We ran r2SCAN+rVV10 on triclinic Cd8K16OTe15 in P-1 and found that its shear modulus is 7 GPa and its Young's modulus is 19 GPa. When LaCo2Si2 in P21/c is calculated with r2SCAN meta-GGA, the magnetic moment is 0.00 μB per atom. We ran r2SCAN+rVV10 on the (001) surface of HgIn2SnS6 in I41/amd and found that its surface energy is 0.41 J/m². We ran r2SCAN meta-GGA on sulvanite Cu3VS4 in P-43m and found that its bulk modulus is 47 GPa.